Computed values

HSE06 hybrid DFT run on Zr2N (P42/mnm, no. 136) finished: volume = 15.9 Å³/atom
GGA-PBEsol run on CdCs2Cl3I (I4mm, no. 107) finished: energy of formation = -1.61 eV/atom
PET-OMat-S (machine-learned potential) run on PtMn2Fe (P4/mmm, no. 123) finished: energy of formation = -0.12 eV/atom
DFT-LDA run on Ca2SiGeO6 (Fm-3m, no. 225), keeping the Sr2SiGeO6 lattice (remark: doubtful) finished: mean electronic relative permittivity = 4.205, long-wavelength refractive index (mean over directions) = 2.051
HISS+SOC run on CuPt3 (Cmmm, no. 65) finished: calculated band gap = 0.00 eV
GGA-PBEsol run on MgScMoO4 (Imma) finished: volume = 11.3 Å³/atom
r2SCAN meta-GGA run on Cu2POF5 (Imm2, no. 44) (remark: doubtful: it relaxed to a cell whose proportions differ from the given one's by over 8%) finished: mean electron mass = 0.67 m_e
r2SCAN meta-GGA run on Ir2Pt (Immm) (remark: without LO-TO splitting) finished: top optical phonon = 164 cm-1
r2SCAN+SOC run on Ga4Sn2TeS (I-4) finished: energy of mixing from Ga2SnTe and Ga2SnS in the I-42d structure = 12.56 meV/atom
DFT-LDA run on antifluorite Na2Se finished: calculated band gap = 2.02 eV
PET-OMat-S (machine-learned potential) run on CrCuSe2 (R3m, no. 160) finished: energy of formation = -0.37 eV/atom
GGA-PBEsol run on TiNbGe2As2 (P4mm) (remark: without LO-TO splitting) finished: top optical phonon = 301 cm-1